Computed values

According to LDA, the (010) Co1 Ni1 W2 surface (space group C2/m, #12) (8.3 Å thick film) has an electronic density of states near the Fermi level (within about 0.2 eV) of 1.253 states/eV per atom.
At the r2SCAN+rVV10 level, Zr_Sn in rock salt tin monotelluride (space group Fm-3m, #225) (substitution level 1/16) shows a substitution energy of -0.11 eV.
At the DD-RSH-CAM level, Hᵢ× in Mg3 Mo1 O6 (space group R-3, #148) (40-atom host supercell) shows a calculated energy of the lowest unoccupied state relative to the highest occupied state of 3.049 eV, a net spin magnetic moment per cell of 1 μ_B and a largest on-site spin moment of 0.859 μ_B.
At the GGA-PBEsol level, the (0001) hexagonal chromium disilicide surface (12.6 Å thick film) shows a surface energy σ of 2.17 J m-2.
At the r²SCAN level, Nb1 Rh1 Sb1 (space group F-43m, #216) shows a volume of 19.8 Å3/atom.
According to HSE06, the (10-10) Co2 Fe3 Pt1 surface (space group P-3m1, #164) (7.0 Å thick film) has a calculated energy band gap of 0.00 eV.
According to r²SCAN, Mg_Rh× (14-fold site) in B1 Mg1 Rh3 (space group Amm2, #38) (30-atom host supercell) has a mean outward relaxation of the nearest neighbours around the defect of 0.183 angstrom and a maximum host-atom displacement of 0.194 angstrom.
According to r²SCAN, a (010)-oriented film of Al1 Ni5 (~11 Å thick ({110} of the parent cubic lattice), outermost Ni replaced by Cu) has a magnetic moment per atom of 0.19 μB per atom.
According to r²SCAN, Cu3 S8 Ti3 (space group R-3m, #166) has a formation enthalpy of -1.10 eV per atom.
According to GGA-PBEsol, Fe2Co5Ni2Si (space group P4/mmm) has a magnetic moment per atom of 1.20 μB per atom.
At the PBEsol+U level, V_Mg× (site 2 of 2) in magnesium chromate(VI) (space group C2/m, #12) (24-atom host supercell) shows a net spin magnetic moment per cell of 2 μ_B and a largest on-site spin moment of 0.582 μ_B.
At the HSE06 level, ordered YTe₀.₅Se₀.₅ (space group P4mm, #99) shows an electronic density of states near the Fermi level (within about 0.2 eV) of 0.389 states/eV per atom and an average Fermi velocity of 6.610 10⁵ m/s.
At the HSE06+D3 level, a nanosheet of Pb1 Se1 Te1 Zn1 (space group P3m1, #156) (2L) shows an average nearest-neighbor distance of 2.680 angstrom, a separation of the outermost nuclei along the surface normal of 13.60 angstrom and an average interlayer spacing of 8.008 angstrom.
At the r2SCAN-L level, V5Mo (space group Cmmm) shows an electronic density of states near the Fermi level (within about 0.2 eV) of 1.445 states/eV per atom.
At the GGA-PBEsol level, ordered KNaSe₀.₅Te₀.₅ (space group P4mm, #99) shows a volume of 31.1 Å3/atom.
According to GAM, Cl substituting for O (next to 1 Ni) in NiBi2O6 (space group P42/mnm) (1 in 24) has an electronic density of states near the Fermi level (within about 0.4 eV) of 0.295 states/eV per atom, a spin polarization P close to the Fermi level of -60.17 %, a net spin magnetic moment per cell of 7.837 μ_B and a largest on-site spin moment of 1.492 μ_B.
At the r²SCAN level, V_S× in La2 Nb2 O5 S2 (space group I4/mmm, #139) (33-atom supercell, referenced to the pure elements) shows an E_f of 4.25 eV.
At the GGA-PBEsol level, Ca2 Li3 Sc3 (space group Amm2, #38) shows a volume of 25.3 Å3/atom.
According to r²SCAN, S_P in Bi1 P1 Ti2 (space group P6₃/mmc, #194) (substitution level 1/8) has a substitution energy of -0.47 eV.
At the GGA-PBEsol level, the (110) Co4 Ni1 Ru1 surface (space group Amm2, #38) (6.4 Å thick film) shows an electronic density of states near the Fermi level (within about 0.2 eV) of 1.449 states/eV per atom, a spin polarization P close to the Fermi level of -34.80 % and a largest on-site spin moment of 1.858 μ_B.
According to vdW-DF3-opt1, Sc3HfSn2C2 (space group P3m1) has an electronic density of states near the Fermi level (within about 0.4 eV) of 0.341 states/eV per atom.
According to r²SCAN, Mn1 Rh4 Sb3 Sr2 (space group P-4m2, #115) (remark: not the ground state) has an electronic density of states near the Fermi level (within about 0.4 eV) of 0.598 states/eV per atom, a spin polarization P close to the Fermi level of -3.18 % and a largest on-site spin moment of 4.202 μ_B.
At the HISS level, Au_Cu in Bi4 Cu1 Ni2 (space group P2₁/m, #11) (substitution level 1/4) shows an electronic density of states near the Fermi level (within about 0.4 eV) of 0.261 states/eV per atom.
At the HSE12s level, the (10-10) thallous nitrite surface (space group P3₁21, #152) (11.1 Å thick film) shows an ionization energy of 6.28 eV.